{"compound": "OH/α-quartz SiO₂(101̄0) with 7.6 vicinal Si–OH groups per nm²", "system": "associative (non-dissociative) adsorption at 0.76 nm⁻²", "method": "r²SCAN+rVV10", "substrate deformation energy E_def,sub [eV]": 0.16, "deformation energy of the adsorbate [eV]": 0.00, "adsorbate-surface interaction energy relative to the deformed fragments [eV]": -0.68, "nonlocal dispersion contribution to the adsorption energy [eV]": -0.09, "zero-point energy change upon adsorption (ΔZPE) [eV]": 0.09, "highest-frequency harmonic mode of the adsorbate [1/cm]": 3739}
{"compound": "trisilylamine adsorbed on Ge(100)-(2×1), with one OH and one H on each dimer, and every OH on the same side of the row", "system": "associative (non-dissociative) adsorption at 0.78 nm⁻²", "method": "r²SCAN+rVV10", "remark": "at best metastable, as a reacted form is lower in r2SCAN+rVV10", "substrate deformation energy E_def,sub [eV]": 0.04, "deformation energy of the adsorbate [eV]": 0.15, "adsorbate-surface interaction energy relative to the deformed fragments [eV]": -0.81, "nonlocal dispersion contribution to the adsorption energy [eV]": -0.37}
{"compound": "SiH3(NMe2) adsorbed on Si(100)-(2×1), with one Br on each dimer atom", "system": "coverage 0.85 per nm², intact", "method": "r²SCAN+rVV10", "substrate deformation energy E_def,sub [eV]": 0.00, "deformation energy of the adsorbate [eV]": 0.00, "adsorbate-surface interaction energy relative to the deformed fragments [eV]": -0.38, "nonlocal dispersion contribution to the adsorption energy [eV]": -0.23}
{"compound": "CH4 adsorbed on β-Si3N4(10-10) with 4.5 NH2 and 4.5 NH per nm²", "system": "coverage 0.76 per nm², intact", "method": "r²SCAN+rVV10", "substrate deformation energy E_def,sub [eV]": 0.00, "deformation energy of the adsorbate [eV]": 0.00, "adsorbate-surface interaction energy relative to the deformed fragments [eV]": -0.20, "nonlocal dispersion contribution to the adsorption energy [eV]": -0.12, "zero-point energy change upon adsorption (ΔZPE) [eV]": 0.03, "highest-frequency harmonic mode of the adsorbate [1/cm]": 3140}
{"compound": "CoCp(CO)2 adsorbed on bare GaN(10-10)", "system": "associative (non-dissociative) adsorption at 1.01 nm⁻²", "method": "r²SCAN+rVV10", "substrate deformation energy E_def,sub [eV]": 1.34, "deformation energy of the adsorbate [eV]": 1.73, "adsorbate-surface interaction energy relative to the deformed fragments [eV]": -5.91, "nonlocal dispersion contribution to the adsorption energy [eV]": -0.61}
{"compound": "W(CO)₆ on unpassivated, bare Al(111)", "system": "associative (non-dissociative) adsorption at 0.91 nm⁻²", "method": "r²SCAN+rVV10", "remark": "at best metastable, as a reacted form is lower in r2SCAN+rVV10", "substrate deformation energy E_def,sub [eV]": 0.00, "deformation energy of the adsorbate [eV]": 0.01, "adsorbate-surface interaction energy relative to the deformed fragments [eV]": -0.38, "nonlocal dispersion contribution to the adsorption energy [eV]": -0.29}
{"compound": "SiH₂Cl₂ on unpassivated, bare Ru(101̄0)", "system": "associative (non-dissociative) adsorption at 1.09 nm⁻²", "method": "r²SCAN+rVV10", "remark": "at best metastable, as a reacted form is lower in r2SCAN+rVV10", "substrate deformation energy E_def,sub [eV]": 0.03, "deformation energy of the adsorbate [eV]": 0.03, "adsorbate-surface interaction energy relative to the deformed fragments [eV]": -1.17, "nonlocal dispersion contribution to the adsorption energy [eV]": -0.45, "zero-point energy change upon adsorption (ΔZPE) [eV]": 0.01, "highest-frequency harmonic mode of the adsorbate [1/cm]": 2266}
{"compound": "adsorbed Cl₂ on a hydroxylated monoclinic HfO₂(1̄11) slab with 2.3 terminal OH, 2.3 bridging OH and 2.3 H₂O per square nanometre", "system": "associative (non-dissociative) adsorption at 0.76 nm⁻²", "method": "r²SCAN+rVV10", "substrate deformation energy E_def,sub [eV]": 0.16, "deformation energy of the adsorbate [eV]": 0.10, "adsorbate-surface interaction energy relative to the deformed fragments [eV]": -1.05, "nonlocal dispersion contribution to the adsorption energy [eV]": -0.26, "zero-point energy change upon adsorption (ΔZPE) [eV]": 0.03, "highest-frequency harmonic mode of the adsorbate [1/cm]": 389}
{"compound": "TaCl₅ on unpassivated, bare Cu(100)", "system": "associative (non-dissociative) adsorption at 0.99 nm⁻²", "method": "r²SCAN+rVV10", "substrate deformation energy E_def,sub [eV]": 0.08, "deformation energy of the adsorbate [eV]": 1.67, "adsorbate-surface interaction energy relative to the deformed fragments [eV]": -3.96, "nonlocal dispersion contribution to the adsorption energy [eV]": -0.78, "zero-point energy change upon adsorption (ΔZPE) [eV]": 0.00, "highest-frequency harmonic mode of the adsorbate [1/cm]": 349}
{"compound": "CoCp2 adsorbed on bare InP(110)", "system": "associative (non-dissociative) adsorption at 0.68 nm⁻²", "method": "r²SCAN+rVV10", "substrate deformation energy E_def,sub [eV]": 0.12, "deformation energy of the adsorbate [eV]": 0.14, "adsorbate-surface interaction energy relative to the deformed fragments [eV]": -1.33, "nonlocal dispersion contribution to the adsorption energy [eV]": -0.42}
{"compound": "W(NtBu)2(NMe2)2 adsorbed on fluorinated bixbyite In2O3(111), with 3.4 bridging F per nm²", "system": "associative (non-dissociative) adsorption at 0.56 nm⁻²", "method": "r²SCAN+rVV10", "remark": "a bond of the surface opens", "substrate deformation energy E_def,sub [eV]": 1.65, "deformation energy of the adsorbate [eV]": 2.24, "adsorbate-surface interaction energy relative to the deformed fragments [eV]": -6.32, "nonlocal dispersion contribution to the adsorption energy [eV]": -1.29}
{"compound": "Me3Ga on the clean (100) face of TaC", "system": "associative (non-dissociative) adsorption at 0.78 nm⁻²", "method": "r²SCAN+rVV10", "substrate deformation energy E_def,sub [eV]": 0.22, "deformation energy of the adsorbate [eV]": 0.93, "adsorbate-surface interaction energy relative to the deformed fragments [eV]": -2.81, "nonlocal dispersion contribution to the adsorption energy [eV]": -0.56}